Simulation summary

LDA run on In3GaTeSeS2 (#6) (remark: doubtful: it relaxed to a cell whose proportions differ from the given one's by over 8%) finished: formation energy = -0.47 eV atom⁻¹
PBEsol run on HgSc2Se4 (P-42m) finished: formation energy = -1.03 eV atom⁻¹
MS2 run on Na2OsZnC6N6 (Fm-3m) finished: formation energy = 0.09 eV atom⁻¹
SevenNet-0 (machine-learned potential) run on MgLaPt2Zn2 (#164) finished: formation energy = -0.78 eV atom⁻¹
PET-OMat-S (machine-learned potential) run on Ca2PtAu (#38) finished: formation energy = -0.87 eV atom⁻¹
r2SCAN run on TaSi3Ge4 (#160) finished: formation energy = 0.32 eV atom⁻¹
PBEsol run on BaCd2O3 (#164) finished: formation energy = -1.50 eV atom⁻¹
PET-OMAD-S (machine-learned potential) run on TaTi2W3 (Amm2) finished: formation energy = -0.05 eV atom⁻¹
SevenNet-0 (machine-learned potential) run on Mg4AuAg2 (#166) finished: formation energy = -0.28 eV atom⁻¹
SG4 run on Al3PAs2 (I-4m2) finished: formation energy = -0.40 eV atom⁻¹
rev-vdW-DF2 run on Ba2SnS3 (#15) (remark: doubtful: it includes the strain energy of another functional's geometry) finished: formation energy = -1.68 eV atom⁻¹
r2SCAN run on AgAlTe2 (R-3m) finished: formation energy = -0.27 eV atom⁻¹
PBEsol run on Ga3AlP2Sb2 (R3m) finished: formation energy = -0.19 eV atom⁻¹
HSE06 run on GePbSi2C3Sn (#8) finished: formation energy = 0.67 eV atom⁻¹
r2SCAN run on CsRb3Au2HCl (#6) finished: formation energy = -0.74 eV atom⁻¹
r2SCAN run on ScPtPdZn (#119) finished: formation energy = -0.95 eV atom⁻¹
HSE06 run on Nb3Ge (#221) (remark: doubtful: it includes the strain energy of another functional's geometry) finished: formation energy = -0.29 eV atom⁻¹
HSE06 run on yavapaiite-type BaGeP2O8 finished: formation energy = -2.53 eV atom⁻¹
r2SCAN run on VP4 (#12) finished: formation energy = -0.39 eV atom⁻¹
PBEsol run on Mg4HfSiO8 (#216) finished: formation energy = -2.90 eV atom⁻¹
r²SCAN+D3(BJ)-ATM run on Fr2PIBr4 (#107) finished: formation energy = -1.31 eV atom⁻¹
PBEsol run on Hg4SSe3 (#115) finished: formation energy = -0.20 eV atom⁻¹
PET-OMAD-S (machine-learned potential) run on Hf2PdN (R3m) finished: formation energy = -1.24 eV atom⁻¹
PBEsol run on CuSnAsSe (#160) finished: formation energy = -0.16 eV atom⁻¹
rMS-RPBEl run on MoIr3 (P63/mmc) finished: formation energy = -0.36 eV atom⁻¹
AM05 run on TiHfWC3 (#44) finished: formation energy = -0.63 eV atom⁻¹
LDA run on Cu2HgSiSe4 (#121) finished: formation energy = -0.29 eV atom⁻¹
LDA run on Sr2TaNbF14 (#6) (remark: doubtful: it includes the strain energy of another functional's geometry) finished: formation energy = -3.74 eV atom⁻¹
r²SCAN+rVV10 run on Nb2V4N3 (#5) (remark: doubtful: it includes the strain energy of another functional's geometry) finished: formation energy = -1.09 eV atom⁻¹
HSE06 run on CoPdCu (Imm2) (remark: doubtful: it relaxed to a cell whose proportions differ from the given one's by over 8%) finished: formation energy = -0.21 eV atom⁻¹
r²SCAN+rVV10 run on Ag2WTe4 (#121) finished: formation energy = 0.03 eV atom⁻¹
PBEsol run on Ta2PtGa3 (#166) finished: formation energy = -0.39 eV atom⁻¹